Task: estimate the r2SCAN + Kubo-Greenwood on PBEsol geometries result for randomly placed Co atoms on Al sites in Al (space group Fm-3m) (2.9 per 100 lattice sites, begun with parallel moments, atoms at rest, averaged over directions) (remark: this functional tends to overestimate metals' moments).
Answer: spin-up residual resistivity (spin parallel to the initial moments) 14 micro-ohm cm and single-spin-channel residual resistivity ρ0 (spin antiparallel to the initial magnetisation) 26 micro-ohm cm

Task: estimate the LDA + Kubo-Greenwood on PBEsol geometries result for randomly distributed substitutional Ti on Al sites in Al3Ti (titanium trialuminide) (space group I4/mmm) (D022, 3.1 in every 100 lattice sites or 4% of the Al sublattice, aligned starting moments, atoms fixed at their positions, averaged over all directions) (remark: relaxed without spin).
Answer: spin-up residual resistivity (spin parallel to the initial moments) 160 micro-ohm cm and single-spin-channel residual resistivity ρ0 (spin antiparallel to the initial magnetisation) 160 micro-ohm cm

Q: What does r2SCAN + Kubo-Greenwood on PBEsol geometries give for amorphous-phase Cr3Si (melt-quenched, moments started parallel, atoms fixed, no phonons) (remark: the same calculation in PBEsol missed its lab check on glasses; from only one cell; some moments ended antiparallel, which may not be the lowest order; this functional tends to overestimate metals' moments; a learned potential made the glass)?
A: The residual resistivity of the spin channel parallel to the starting moments is 360 micro-ohm cm and the ρ_res of the spin channel opposite to the starting moments alone is 350 micro-ohm cm.

Q: What does LDA + Kubo-Greenwood on PBEsol geometries give for randomly distributed O interstitials in VSi2 (vanadium disilicide) (space group P6222) (12.2 per 100 host sites, ferromagnetic initial configuration, static lattice, directionally averaged) (remark: not checked against measurements; the true value may be far higher, owing to localization; the host has few or slow carriers, so it may be off severalfold; the interstitials may not be on their most stable site; another site could change it twofold or more)?
A: The spin-up residual resistivity (spin parallel to the initial moments) is 610 micro-ohm cm and the single-spin-channel residual resistivity ρ0 (spin antiparallel to the initial magnetisation) is 610 micro-ohm cm.